DFT results

tantalum(IV) selenide (P6₃/mmc, #194), 2D form, 1 layer | PBE+D3(BJ) | mean distance to the closest neighbouring atom: 2.600 Å | thickness excluding van der Waals radii: 3.360 Å | unit-cell edge length a: 3.437 Å
stishovite (silicon dioxide), (001) surface plane, 5.4 Å film | DFT-PBEsol | mean distance to the closest neighbouring atom: 1.674 Å | geometric slab thickness excluding atomic radii: 6.049 Å | shortest interatomic distance d_min: 1.674 Å
WMoSe₂Te₂ (Pm, #6), 2D form, 1 layer | rev-vdW-DF2 | mean distance to the closest neighbouring atom: 2.602 Å | thickness excluding van der Waals radii: 3.784 Å | unit-cell edge length a: 3.414 Å | b lattice parameter: 5.887 Å
Cd₂SSe(11-20) (R-3m, #166), 7.9 Å film | DFT-PBE | mean distance to the closest neighbouring atom: 2.595 Å | geometric slab thickness excluding atomic radii: 6.501 Å | shortest interatomic distance d_min: 2.555 Å